r²SCAN+U predicts that Fe₂GeO₅ (P1̄, no. 2) has a mean atomic volume of 11 A^3/atom.
DFT-HSE06 predicts that K₂SrF₄ (I4̄2d, no. 122) has a calculated direct band gap of 8.87 eV and a calculated E_gap with SO coupling of 8.85 eV.
DFT-r2SCAN gives the (101̄0) wurtzite LiBr surface (P6₃mc, no. 186) a surface energy of 0.2 J m-2.
r²SCAN+rVV10 gives the (201̄) Cu₂Te₃ surface (C2/m, no. 12) a surface energy of 0.4 J m-2.
DFT-HSE06 predicts that SrTi3O7 (P21/m) has a calculated band gap E_g of 4.2 eV.
DFT-r2SCAN predicts that the (010) HfVTc surface (Imma, no. 74) has a surface energy of 3.0 J m-2.
DFT-r2SCAN gives the (111̄) Co₂Al₉ surface (P2₁/c, no. 14) (spin polarization neglected) a surface energy of 1.5 J m-2.
r²SCAN+U gives the (113̄) HfTi₃O₈ surface (P2/c, no. 13) a surface energy of 1.1 J m-2.
DFT-HSE06 gives HfSnF₆ (Fm3̄m, no. 225) a calculated band gap E_g of 5.8 eV.
the RPA on a reaction (on r²SCAN's orbitals) predicts that BaBi₂O₄ (C2/m, no. 12) has a V_avg (RPA, vs. Li, lower cutoff 1.5 V) of 1.86 V.
r²SCAN+rVV10 gives Sr₄As₂O (I4/mmm, no. 139) a modulus of rigidity of 37 GPa and an elastic modulus (E) of 90 GPa.
AFQMC on the volume (with the RPA's size correction) gives AgBr2Cl (Cm) an AFQMC equilibrium volume of 27.34 A^3/atom and an AFQMC volume correction of -1.7 %.